DFT results

Formula; System; Functional; Remark; O 1s binding energy shift in the initial-state approximation, relative to the O mean in the pristine film [eV]; Initial-state O 1s core-level binding energy shift relative to the same atom in the defect-free structure [eV]
low-density a-InGaZnO4 (ρ = 5.53 g/cm³); "O atom (bonded to 1 In and 2 Ga; 3.98 Å from the defect) at an O vacancy (charge +2; the missing O was bonded to 2 In and 1 Ga; nearest metals In at 2.2 Å, Ga at 2.3 Å, In at 2.4 Å, In at 3.3 Å and Ga at 3.6 Å)"; DFT (r2SCAN); "not checked against measurements; a learned potential made the glass; without the cell's charged background, about 0.2 eV higher per unit of positive charge; with the core hole its sign may differ"; -0.21; -0.01